Simulation summary

When C32H28Co3N6O10 (space group P-1) is calculated with r²SCAN+rVV10, the area-normalized exfoliation energy is 22.2 meV/Å^2, the per-atom exfoliation energy is 21 meV atom⁻¹, the rigid-layer exfoliation energy is 27.7 meV/Å^2 and the monolayer IP is 3.41 eV.
We ran r²SCAN+rVV10 on orthorhombic CaCl2·2H2O (space group Pbcn, no. 60) and found that its area-normalized exfoliation energy is 20.8 meV/Å^2, its per-atom exfoliation energy is 49 meV atom⁻¹, its rigid-layer exfoliation energy is 28.3 meV/Å^2 and its monolayer IP is 8.21 eV.
When TaV3Se8 (space group R-3m) is calculated with r²SCAN+rVV10, the area-normalized exfoliation energy is 21.0 meV/Å^2, the per-atom exfoliation energy is 72 meV atom⁻¹, the exfoliation energy relative to a lower-energy bulk stacking is 23.1 meV/Å^2, the single-layer electronic density of states at the Fermi energy is 0.35 per eV per atom and the single-layer work function Φ is 5.30 eV.
We ran r²SCAN+rVV10 on monoclinic InSeCl (space group P21/c, no. 14) and found that its area-normalized exfoliation energy is 13.2 meV/Å^2, its per-atom exfoliation energy is 57 meV atom⁻¹, its monolayer IP is 6.95 eV and its single-layer electron affinity is 4.09 eV.
When tetragonal AgTe2Se3 (space group I4/mmm, no. 139) is calculated with r²SCAN+rVV10, the area-normalized exfoliation energy is 23.5 meV/Å^2, the per-atom exfoliation energy is 65 meV atom⁻¹, the exfoliation energy relative to a lower-energy bulk stacking is 26.7 meV/Å^2, the single-layer electronic density of states at the Fermi energy is 0.37 per eV per atom and the single-layer work function Φ is 4.74 eV.
When rhombohedral Ga2ZrI6 (space group R-3, no. 148) is calculated with r²SCAN+rVV10, the area-normalized exfoliation energy is 12.5 meV/Å^2, the per-atom exfoliation energy is 71 meV atom⁻¹ and the monolayer IP is 5.43 eV.
When rhombohedral HfHTeCl (space group R3m, no. 160) is calculated with r²SCAN+rVV10, the area-normalized exfoliation energy is 17.6 meV/Å^2, the per-atom exfoliation energy is 49 meV atom⁻¹, the vacuum potential jump across the isolated layer is 0.73 eV and the geometric thickness of one layer (without vdW radii) is 3.69 Å.
When Ba2NiCu (space group R3m) is calculated with r²SCAN+rVV10, the area-normalized exfoliation energy is 37.3 meV/Å^2, the per-atom exfoliation energy is 150 meV atom⁻¹, the single-layer electronic density of states at the Fermi energy is 0.86 per eV per atom, the single-layer work function Φ is 2.66 eV and the M_tot (monolayer) is 0.73 μB per formula unit.
We ran r²SCAN+rVV10 on rhombohedral Ba8Au3Zn (space group R-3m, no. 166) and found that its area-normalized exfoliation energy is 28.8 meV/Å^2, its per-atom exfoliation energy is 189 meV atom⁻¹, its single-layer electronic density of states at the Fermi energy is 0.67 per eV per atom, its single-layer work function Φ is 2.57 eV and its geometric thickness of one layer (without vdW radii) is 3.43 Å.
When rhombohedral Sr2PdSi (space group R3m, no. 160) is calculated with r²SCAN+rVV10, the area-normalized exfoliation energy is 41.4 meV/Å^2, the per-atom exfoliation energy is 166 meV atom⁻¹, the single-layer electronic density of states at the Fermi energy is 0.41 per eV per atom, the single-layer work function Φ is 2.83 eV and the geometric thickness of one layer (without vdW radii) is 3.81 Å.